Mn2SiGe (P21) was studied in DFT (LDA) (remark: doubtful: it includes the strain energy of another functional's geometry), where its heat of formation equals -0.32 eV per atom.

Within DFT (LDA), the (10-10) surface of RbFeCl3 (P63/mmc) (12.2 Å film) is found to have a density of states within about 0.2 eV of the Fermi energy of 0.895 states/eV per atom, a DOS spin polarization near EF of -100 % and a largest on-site spin moment of 3.363 μB.